Computed values

wurtzite gallium nitride (space group P6<sub>3</sub>mc, #186), (As<sub>N</sub>–Cd<sub>Ga</sub>) defect complex, most stable configuration of each charge state by HSE06 (remark: the pair may not be bound; its two charges lie on unlike sites or axes; not checked against measurements) → ε(0/-1) − E<sub>VBM</sub> at ΔV/V = -1.5% (hydrostatic) 1.617 eV, ε(0/-1) − E<sub>VBM</sub> at ΔV/V = +1.5% (hydrostatic) 1.560 eV, defect level E(0/-1) − E<sub>v</sub>, (001) biaxial strain of -2% 1.788 eV, defect level E(0/-1) − E<sub>v</sub>, (001) biaxial strain of +2% 1.286 eV, (0/-1) charge transition level above the VBM at -1% strain under uniaxial stress along [100], most favorable defect orientation 1.616 eV, (0/-1) charge transition level above the VBM at +1% strain under uniaxial stress along [100], most favorable defect orientation 1.580 eV
C interstitial near the nitrided SiO<sub>2</sub>/4H-SiC interface on the polar (0001) and (000-1) faces, 5.6 Å into the amorphous SiO2 from interface 1, the Si face, (0001), of 4H-SiC against nitrided SiO2, bonded to 1 O + 1 Si at charge +2, bonded to 1 O + 2 Si at charge -1, Fermi level at the VBM of 4H-SiC, against graphite by r2SCAN (remark: one site in one model; includes a wider rearrangement of the stack; not converged with the cell's size; not checked against measurements) → formation energy, charge state +2 5.81 eV
bare Ir(111) surface, ordered monolayer of the amine C8H19N (R-NH2 → RNH2*, R = octyl), packing density 4.49 molecules/nm², 2 per supercell by optB88-vdW on rev-vdW-DF2 geometries (remark: this kind of calculation missed its lab check; such changes were mostly too negative; noisy by about 0.05 eV) → Φ<sub>coated</sub> − Φ<sub>uncoated</sub> -3.38 eV
orthorhombic (Pca2_1) Hf<sub>0.5</sub>Zr<sub>0.5</sub>O<sub>2</sub>(001) ferroelectric capacitor with W(110) electrodes at zero bias, 8 cation layers thick, ordered alloy, bcc W strained to match the film, abrupt single-domain model, polarization referenced to cubic fluorite, top interface with all outermost cations replaced by Sc and 1/2 O removed per outermost cation, polarization pointing toward that interface by PBEsol with a finer k-mesh on r2SCAN+rVV10 geometries (remark: the same calculation in HSE06 missed its lab check; the film became distorted at an interface) → electron Schottky barrier height with polarization pointing away from the interface 1.19 eV, Schottky barrier for electrons Φ<sub>Bn</sub> (P toward the contact) 0.65 eV, p-type Schottky barrier with polarisation pointing away from the interface 2.83 eV, hole barrier Φ<sub>h</sub> at the interface with positive bound polarization charge 3.37 eV
wurtzite aluminum nitride (space group P6<sub>3</sub>mc, #186), (Ca<sub>Al</sub>–H<sub>i</sub>) defect complex, total magnetic moment 0 μB for q = 0 and 1 μB for q = -1, metastable configuration at q = -1 by r2SCAN (remark: one charge is never the lowest (negative U); such values missed their lab check) → Franck–Condon relaxation energy in charge state 0 after a vertical transition from charge state -1 3.45 eV
indium interstitial in amorphous TiN, starting positions at the largest voids, after relaxation, mean over sites by r2SCAN (remark: not checked against measurements; a learned potential made the glass; the glass settled further at some sites) → solution energy referenced to bulk In 1.67 eV
Al(N(CH3)2)2F adsorbed on Al-terminated D023-ZrAl3(110) by rev-vdW-DF2 (remark: this method missed its lab check) → binding energy to the surface (negative if bound) -3.10 eV, formation energy (reference states: Al(s), CH<sub>4</sub>(g), NH<sub>3</sub>(g), HF(g), H<sub>2</sub>(g)) -1.13 eV
CoCl2(10-14), reaction Co(NMe2)2* → Co vacancy + Co(NMe2)2(g) at a top Co atom (originally bonded to 5 Cl), 1.49 nm² cell by rev-vdW-DF2//r2SCAN+rVV10 (remark: not checked against measurements; its electronic state is in doubt) → E<sub>des</sub> of the etch product 2.61 eV
clean Mo(100) surface after addition of 10.1 S/nm², recoil ejection of Mo from the surface, Mo kicked along the outward surface normal, bonded to the surface by 9 Mo-Mo and 4 Mo-S bonds, 1.56 Å beneath the topmost atom, 0.79 nm² supercell, T = 0 K by r2SCAN molecular dynamics (remark: not checked against measurements) → estimated outward kinetic energy E<sub>k</sub> retained by the molybdenum atom after ejection by a recoil of 11.1 eV 0.89 eV, estimated outward kinetic energy E<sub>k</sub> retained by the molybdenum atom after ejection by a recoil of 13.15 eV 3.50 eV
amorphous SiO<sub>2</sub> with free surface OH in reconstructed form, with HCl added at 2.8 per nm², recoil ejection of H2O from the surface, 1.45 nm² cell at 0 K, H<sub>2</sub>O (no covalent bonds to the surface, O 0.83 Å under the highest atom) kicked as a whole along the outward normal by PBEsol on r2SCAN geometries (remark: not checked against measurements; a learned potential made the glass) → frozen-geometry removal energy E<sub>rem</sub> of neutral H<sub>2</sub>O 1.07 eV
AlF adsorbed on Al-terminated NiAl(100) by RPBE//rev-vdW-DF2 (remark: the same calculation in rev-vdW-DF2 missed its lab check on binding energies) → Gibbs adsorption energy within the harmonic approximation at 200 °C and 10 Pa -1.16 eV, Gibbs adsorption energy within the harmonic approximation at 300 °C and 10 Pa -0.93 eV, Gibbs adsorption energy within the harmonic approximation at 400 °C and 10 Pa -0.70 eV
sellaite (magnesium fluoride), Bi<sub>Mg</sub> defect by DD-RSH-CAM (remark: spin-orbit coupling matters here, and is left out; an unsure finite-size correction; the host's gap may be too wide) → transition level (4-/5-) above E<sub>v</sub> 13.63 eV, transition level (4-/5-) below E<sub>c</sub> 0.58 eV
N in-diffusion at θ-CuAl<sub>2</sub>(001) (Al termination), initial state: most stable subsurface site down to 2.15 Å, final state: most stable site 2.15–5 Å deep, moving atom: the most weakly adsorbed of 4 N per cell (5.5 nm⁻²), others remain adsorbed by RPBE + harmonic transition-state theory on rescaled rev-vdW-DF2 geometries and vibrations (remark: not checked against measurements; a whole plane shifted sideways, so it may depend on the slab's size) → decimal logarithm of the rate constant k in reciprocal seconds at 200 °C 3.4, decimal logarithm of the rate constant k in reciprocal seconds at 300 °C 5.1, decimal logarithm of the rate constant k in reciprocal seconds at 400 °C 6.3
bulk La2O3 (space group P-3m1), etch reaction 1/2 La2O3(s) + 3 HCl(g) + pyridine(g) → LaCl3(py)(g) + 1.5 H2O(g) (py = pyridine) by ωB97M-V//r2SCAN+rVV10 (remark: only r2SCAN+rVV10 has a lab check's verdict) → total reaction energy per atom removed -0.76 eV
Ta (tantalum) (space group Im-3m, #229), B–vacancy complex, 9 tantalum atoms adjacent to B, counting the energy to form the vacancy, referenced to rhombohedral α-boron by r2SCAN (remark: not checked against measurements) → energy of solution ΔE<sub>sol</sub> (ZPE not included) 1.83 eV
Hf<sub>0.5</sub>Zr<sub>0.5</sub>O<sub>2</sub> in the antipolar Pbca structure, dual-substituted on the cation sublattice with 3.12% Ca and 3.12% W, zero external stress, random alloy modelled by one Hf<sub>15</sub>Zr<sub>15</sub>CaWO<sub>64</sub> SQS by r2SCAN+rVV10 → average volume per cation 33.31 Å³
zinc-blende SiGe, Cd<sub>Si</sub> defect, an ordered alloy, charge 0, spin 1, about C3v symmetry, nucleus: Si with 4 Ge at 2.40 Å, 5.96 Å from the atom with the most spin, mean of 6 alike by HSE06 (remark: the ground state is unsure; probably depends on the cell's size; the isotropic part lacks core polarization) → ²⁹Si A-tensor principal component of least magnitude -1.27 MHz, intermediate-magnitude principal value of the ²⁹Si hyperfine tensor -1.46 MHz, ²⁹Si A-tensor eigenvalue of greatest magnitude -5.16 MHz
pristine (10-10) facet of hexagonal wurtzite ZnO, etch step SOCl2(g) → Cl (on 2 Zn) + SOCl (on 1 O and 1 Zn), with the surface's Zn-O formed, and Zn-O parted (SOCl2 breaking its S-Cl bond), 1.34 nm² supercell by rev-vdW-DF2//r2SCAN+rVV10 (remark: not checked against measurements; a lower product lies off this path) → energy of reaction (infinitely separated reactants to product) -2.58 eV
fluorinated monoclinic HfO<sub>2</sub>(-111) surface (18.3 F/nm²), surface O atom (bonded to 3 Hf, and to O of the adsorbate; 3.1 Å below the adsorbate-free surface's top heavy atom) beside adsorbed atomic O, adsorbate coverage of 0.76 per nm² by r2SCAN+rVV10 (remark: the surface is metastable, as it has a lower form; a bond of the surface opens) → smallest bond length d(O–Hf) 2.18 Å, maximum bond distance r<sub>max</sub>(O–Hf) 2.31 Å, distance from O to the bonded O atom of the adsorbate 1.49 Å
zinc-blende GaP (space group F-43m), Cu on Ga's site, net spin 1 μB at charge -1 and 0 μB at charge -2 by r2SCAN + one-dimensional multiphonon theory with HSE06 coupling (remark: from an extrapolated curve; other routes probably dominate; such values missed their lab check badly, and real capture can be far faster) → direct nonradiative multiphonon hole capture cross section at T = 300 K, initial charge state -2 1.3e-20 cm²
hydroxylated β-Ga2O3(010), with 5.8 terminal OH and 5.8 bridging OH per nm², C atom (in C4H10AlO; bonded to H, O and 2 C) of the adsorbed product of the step O-H* + AlMe2(OiPr) → O-AlMe(OiPr)* + CH4, coverage 0.73 per nm² by PBEsol ΔSCF on r2SCAN+rVV10 geometries (remark: not checked against measurements; the product may have lower forms) → C 1s core-level shift with respect to C bound to H, O and 2 C in gas-phase dimethylaluminum isopropoxide -0.58 eV
monoclinic ZrO2 (space group P21/c), Al on Zr's site next to Si on Zr's site, charge 0, spin 1/2, about C1 symmetry, nucleus: O with 1 Si at 1.64 Å, 1 Al at 2.00 Å and 1 Zr at 2.23 Å, 4.25 Å from the atom with the most spin by r2SCAN on HSE06 geometries (remark: a lower, rearranged state exists; in a test radical the isotropic part was over 25% off the all-electron value) → ¹⁷O isotropic hyperfine coupling constant -4.93 MHz, electron–nuclear dipolar coupling constant T for ¹⁷O (A∥ = A<sub>iso</sub> + 2T) -5.09 MHz
the transition state of the gas-phase insertion AlCl3 + GeH2 → Al(GeH2Cl)Cl2, singlet path, step 2 of 2 by ωB97X-D3(BJ) → absolute value of the imaginary frequency 59 cm⁻¹, Hirshfeld partial charge summed over the first reactant's atoms -0.12 e
isolated Ru atom adsorbed on 1L-WSe<sub>2</sub> at +3% biaxial strain by transition-state theory on PBEsol with r2SCAN+rVV10's prefactor (remark: the same calculation in r2SCAN+rVV10 missed its lab check on barriers) → k<sub>hop</sub> per path along the easiest direction (T = 25 °C) 1.7e-07 s⁻¹, k<sub>hop</sub> per path along the easiest direction (T = 100 °C) 0.0015 s⁻¹, k<sub>hop</sub> per path along the easiest direction (T = 250 °C) 47 s⁻¹, k<sub>hop</sub> per path along the easiest direction (T = 400 °C) 15000 s⁻¹
clean Cu(100) surface, C atom (bonded to 2 C and N, and to Cu of the surface) of intact adsorbed aniline, adsorbate coverage of 0.99 per nm² by PBEsol ΔSCF on r2SCAN+rVV10 geometries (remark: its lab check passed, but had no case like this) → C 1s binding energy (referenced to the Fermi level, calibrated to one measured line) 285.85 eV
amorphous phase of In-Ga-Zn-O with 3:2:1 cation stoichiometry, O atom (neighbours Ga at 2.00 Å (which has 5 O), In at 2.06 Å (6 O), In at 2.11 Å (6 O), In at 2.20 Å (6 O)), melt-quench model no. 2, without defects, 1 eV smearing, energy calibration from the experimental ZnO peak position by r2SCAN with a full core hole (remark: such values missed their lab check; a learned potential made the glass) → rising-edge energy at 0.25 Mb in the O K-edge absorption spectrum 532.28 eV, spectral centroid E<sub>c</sub> of the oxygen K-edge absorption in the range 528 to 548 eV 538.63 eV, X-ray absorption peak energy E<sub>p</sub> (O K edge, 1st of 2 peaks) 533.9 eV, O K-edge XAS peak position (peak 2 of 2) 536.7 eV
zinc-blende aluminum arsenide (space group F-43m, #216), Cr<sub>Al</sub> defect, total spin moment of 2 μB in the +1 charge state and 3 μB in the 0 charge state by HSE06 (remark: may be a broken-symmetry spin state; such values missed their lab check) → Franck–Condon relaxation energy in charge state +1 after a vertical transition from charge state 0 0.19 eV, Huang-Rhys parameter for charge state +1, from the relaxed geometry of charge state 0 11, ħω_eff, charge state q = +1, along the +1/0 configuration coordinate 14 meV, Franck–Condon relaxation energy in charge state 0 after a vertical transition from charge state +1 0.19 eV, Huang-Rhys parameter for charge state 0, from the relaxed geometry of charge state +1 11, ħω_eff, charge state q = 0, along the +1/0 configuration coordinate 15 meV
anatase TiO2 with 1 C for Ti in 16 formula units, stress-free, space group P1 by r2SCAN+rVV10 (remark: not checked against measurements) → average length of the bonds to titanium 1.933 Å, effective co-ordination number of titanium 5.6, average length of the bonds to carbon 1.283 Å, effective co-ordination number of carbon 3
CH<sub>2</sub>CCH* dissociation into CH<sub>2</sub>C* and CH* on Pt(111) by RPBE//rev-vdW-DF2 (remark: the barrier may be far too high, as the top wasn't joined to the reactant; no saddle, as the path falls straight to the products) → ΔE<sub>max</sub> of the proposed path vs. adsorbed reactant 1.13 eV
a free-standing (001) film of 6 cation layers cut from antipolar orthorhombic (Pbca) ZrO2, indexed on a 10.1 × 5.3 × 5.1 Å cell, bare, doped with 1 Al for Zr and 1 interstitial H per 53 Å² cell, dopants in the outermost cation layer by r2SCAN+rVV10 (remark: not checked against measurements) → avg. effective CN of Al 5.0, mean Al–ligand bond length 1.880 Å, average Bader charge of Al 2.50 e, minimum Al–H distance 2.41 Å, mean bond-vector change far from the dopant atoms 0.00 Å
thermal ALD of IrAl on Al/Ir-terminated IrAl(110) using sequential pulses of Ir(acac)(CO)<sub>2</sub>, AlI<sub>3</sub> and H<sub>2</sub>, doses: 10 Pa for 2 s then 100 Pa for 10 s then 100 Pa for 10 s, with 5 s purges, acac: acetylacetonate by a mean-field microkinetic model on r2SCAN+rVV10//rev-vdW-DF2 (worse than guessing on published processes) (remark: this model missed its lab check; growth from the precursor alone may be false; the model has no sink for the precursor's carbon, so any that stays limits growth; no growth of IrAl, with solid Al2O3 favoured; that may be false, as this functional puts deposition too far uphill) → net growth per cycle of aluminum at a deposition temperature of 100 °C 0.0053 atoms/nm², net growth per cycle of iridium at a deposition temperature of 100 °C 0.0053 atoms/nm²
amorphous In-Ga-O with In:Ga = 1:2, Ga atom (neighbours O at 1.79, 1.89 and 1.90 Å; H at 1.53 Å; nearest metal Ga at 3.06 Å; 1.53 Å from the defect) at interstitial H (charge -1; as H on metal; nearest metals Ga at 1.5 Å, Ga at 1.9 Å, Ga at 2.8 Å, In at 3.0 Å and Ga at 3.1 Å) by HSE06 ΔSCF on r2SCAN geometries (remark: not checked against measurements; a learned potential made the glass; usually not the lowest form at this charge; without the cell's charged background, about 0.2 eV higher per unit of positive charge) → Ga 2p core-level shift (CLS) from the mean Ga binding energy in the pristine film 0.04 eV